Computed values

1. InSeS (P21/c), Hg_In, site fraction 1/8: r2SCAN lattice constant a 5.457 Å, lattice constant b 8.591 Å, lattice constant c 6.745 Å, mean distance from the doped site to its 5 nearest neighbours 2.697 Å, change in volume per atom -0.815 %
2. RbSr2BiO5 (Immm), (100) surface, 8.5 Å film: HSE06 theoretical smallest direct gap 2.766 eV
3. Au-Ag-Cu-In compound AuAgCuIn3 (C2/m), (1 1 0) surface plane, 14.1 Å thick film: GAM density of states within about 0.2 eV of the Fermi level 0.354 states/eV per atom
4. AlTi2C MAX phase, Ru_Al, site fraction 1/8: LDA (remark: doubtful: it includes the strain energy of another functional's geometry) substitution energy 1.58 eV
5. B2 CoAl (Pm-3m), As substituting for Al, 25% As: HSE06 density of states within about 0.4 eV of the Fermi level 0.194 states/eV per atom, spin polarisation near the Fermi level 7.36 %, net spin moment of the cell 3.034 μB, largest spin moment on one atom 0.940 μB
6. GaBa2AsP (Pmmn), neutral Ga_As, 30 atoms per supercell: r2SCAN density of states within about 0.4 eV of the Fermi level 0.311 states/eV per atom
7. Ru-Co-Cu-Al compound Ru6CoCuAl8 (P4/mmm), Au_Co, site fraction 1/4: MACE-MPA-0 (machine-learned potential) substitution energy -0.01 eV
8. AgInSeTe (R3m), S substituting for Te, 1 in 7: r²SCAN+SOC density of states within about 0.4 eV of the Fermi level 0.222 states/eV per atom
9. pyrite-type PdN2 (Pa-3), Lu substituting for Pd, 1 in 8: r2SCAN (remark: doubtful) substitution energy -3.47 eV
10. Rh-Co compound RhCo3 (P63/mmc): PBEsol+DMFT largest lasting moment of a d shell in the paramagnet 0.717 μB, largest instantaneous moment of a d shell 1.628 μB
11. Ti4Cu3Al (P4mm), Mo substituting for Ti (site 2 of 4), 1 in 16: r2SCAN substitution energy 0.96 eV
12. Ag-Zn-Ga compound AgZnGa (I4mm): r2SCAN lattice constant a 3.494 Å, lattice constant c 8.039 Å